Simulation summary

| formula | space group | system | functional | remark | Zr-91 spin-dipolar hyperfine constant A_dip (A∥ = A_iso + 2A_dip) [MHz] |
|---|---|---|---|---|---|
| ordered Hf0.5Zr0.5O2 | #7 | W substitutional on Hf complexed with a La substitutional on Zr, polar orthorhombic phase, Hf and Zr in alternate (001) planes, charge 0, spin 1/2, about C1 symmetry, nucleus: Zr with 7 O at 2.03 to 2.26 Å, 3.46 Å from the atom with the most spin | PBEsol on HSE06 geometries | hardly checked against measurements for such a metal; the isotropic part lacks core polarization | -0.67 |
| baddeleyite (zirconium(IV) oxide) | - | O vacancy complexed with a Ti substitutional on Zr, charge 0, spin 1, on the O site with 3 Zr at a mean 2.09 Å, about C1 symmetry, nucleus: Zr with 6 O at 2.04 to 2.16 Å, 4.14 Å from the atom with the most spin | DFT-HSE06 | hardly checked against measurements for such a metal; the isotropic part lacks core polarization | -3.86 |